Simulation summary

| Crystal | Symmetry | Case | Theory | Remark | Result |
|---|---|---|---|---|---|
| NaScSnO4 | Pmc21 | - | HSEsol | - | ε_s 13 |
| tetragonal Sc4TaN5 | I4/m, no. 87 | - | r²SCAN | - | shear modulus μ 185 GPa; Young's modulus 443 GPa |
| HfCu4Cd | F-43m | - | r²SCAN | - | E_f -0.2 eV/atom |
| orthorhombic Ca2Pd2Bi | Fdd2, no. 43 | - | r²SCAN | - | magnetic moment per atom 0.0 μB per atom |
| half-Heusler ScAuSn | F-43m, no. 216 | - | r²SCAN+rVV10 | - | magnetic moment per atom 0.0 μB per atom |
| kyawthuite (BiSbO4) | C2/c | (111) surface | r²SCAN | - | surface energy σ 0.9 J/m2 |
| orthorhombic Au4Pb3(021) slab | Cmcm, no. 63 | - | r²SCAN | - | surface energy σ 0.5 J/m2 |
| tetragonal CaPt2Zn4 | P4_2/mnm, no. 136 | - | r²SCAN | - | root mean square Fermi velocity 9.04 10⁵ m/s; a-axis plasma frequency 5.30 eV; b-axis plasma frequency 5.30 eV; intraband plasma frequency for c-axis polarisation 6.90 eV |
| tetragonal CuNiMnO4 | P4_322, no. 95 | - | r²SCAN+U | - | mean atomic volume 10 A^3/atom |
| monoclinic Sc3Se2S2(201) slab | C2/m, no. 12 | - | r²SCAN+rVV10 | - | vacuum work function 4.1 eV |
| rhombohedral Gd6WO12 | R-3, no. 148 | - | r²SCAN | - | bulk modulus 150 GPa |
| tetragonal GdBiTe | P4/nmm, no. 129 | temperature: 300, grain: 50, mass of: Te, mass: 16.0 | Boltzmann equation in r²SCAN, with Te's mass set to 16 | without scattering by electrons or spins; metallic, and in good metals electrons carry most of the heat; the lattice part leaves out scattering by electrons, so may be too high | average lattice thermal conductivity at room temperature (BTE, r2SCAN) with the atomic mass of one element changed 4.38 W/(m K); phonon thermal conductivity κ_ph in the highest-κ direction at room temperature, from the Boltzmann equation with r2SCAN and a modified mass for one element 5.85 W/(m K); lattice thermal conductivity along the least conductive direction at room temperature (BTE, r2SCAN, one element's atomic mass modified) 1.44 W/(m K); ratio of maximum to minimum directional lattice thermal conductivity at room temperature from the Boltzmann transport equation with r2SCAN and an altered atomic mass for one element 4.07; direction-averaged κ_L at room temperature without isotope scattering (r2SCAN phonon BTE, modified atomic mass for one element) 4.42 W/(m K); lattice thermal conductivity along the a axis at room temperature from the Boltzmann transport equation in r2SCAN with the atomic mass of one element changed 5.85 W/(m K) |
| monoclinic CaTeO3 | P2_1, no. 4 | - | HSE06, with r²SCAN's spin-orbit correction | - | calculated band gap energy E_g of the photodiode material 4.41 eV |
| rhombohedral Zr2AsTe2(0001) slab | R-3m, no. 166 | - | r²SCAN+D4 | - | vacuum work function 5.0 eV |
| triclinic SmB6O8[B(OH)3](OH)5 | P-1, no. 2 | - | HSE | 4f levels left out | calculated E_g (direct) 7.82 eV |
| uzonite (As4S5) | - | - | r²SCAN+rVV10 | - | E_f -0.2 eV/atom |